formula; symmetry; system; functional; remark; result
ferroelectric orthorhombic hafnium oxide; -; strontium-on-hafnium substitution, total magnetization (μB): 1 for q = +1, 0 for q = 0; HISS; "the same atoms are lower as another defect; such values missed their lab check"; emission width at 0 K (electron capture at charge +1) 0.58 eV
gaseous NbF5(NCMe)⁺; -; doublet, rearranged, cation of: (acetonitrile)pentafluoroniobium; ωB97X-D3(BJ); -; "Hirshfeld charge on the Nb atom 1.29 e; least positive Hirshfeld charge on one F atom -0.13 e; most positive Hirshfeld charge on one F atom -0.03 e; Hirshfeld spin population on the Nb atom 0.01; lowest Hirshfeld spin population on one F atom 0.00; highest Hirshfeld spin population on one F atom 0.09"
S diffusion along the Σ13 (431)[-111] symmetric tilt grain boundary in fcc Cu; -; -; r²SCAN; "this method missed its lab check; may depend on the cell's width"; "activation energy including any defect formation (along [-111]) 1.28 eV; activation energy in the easiest direction minus the bulk's -0.19 eV; activation energy in the easiest direction minus the bulk's, plus the segregation energy -1.28 eV"
interstitial Mo atom in densified a-SiO2; -; EF − E_VBM = Eg/2; PBEsol on r²SCAN geometries; "not checked against measurements; the glass is a bond-switching model; this method may prefer other sites"; most stable charge state 1 e
fully passivated Si(100)-2×1 with one OH on each dimer atom along one side of the row and one H on each along the other; -; band of the Mo-O stretch of O bonded to Mo (one mode per cell) at the reacting site after the step O-H* + O-MoO2Cl* → (O)2MoO2* + HCl (earlier: MoO2Cl2 binds at O-H and loses Cl as HCl), 1.2 nm² surface cell; r²SCAN+rVV10; "not checked against measurements; the product may have lower forms"; infrared intensity (per cell, field normal to the surface) 90 km/mol
wurtzite GaN; P63mc; Mn on Ga's site next to a vacancy of N, net spin 5 μB at charge 0 and 4 μB at charge -1; HISS; -; "mass-weighted displacement ΔQ between the charge states (0/-1) 2.91 amu^½ Å; largest displacement of an atom between the charge states (0/-1) 0.22 Å"
the aqueous equilibrium [Sn(C6H6O7)(OH)2(H2O)2] ⇌ [Sn(C6H5O7)(OH)2(H2O)]⁻ + H2O + H⁺; -; ligand, in any protonation state: citrate; PBE0-D3(BJ)/SMD//B3LYP-D4 with 12 explicit outer waters; "the same calculation in ωB97M-V/SMD missed its lab check; the method's mean absolute error on like measurements is 2.2 log units"; pKa at 25 °C -1.3
O_i in a-In-Ga-O (In:Ga = 2:1); -; site hosting a peroxo group at defect charge 0, one O neighboring Ga at 2.07 Å and In at 2.31 and 2.55 Å, its partner In at 2.14 and 2.19 Å, Fermi level at the bottom of the conduction band, with respect to 1/2 O2; r²SCAN; "a learned potential made the glass; not checked against measurements, and a related check on crystals missed; one site in one model"; formation energy (charge -2) -0.62 eV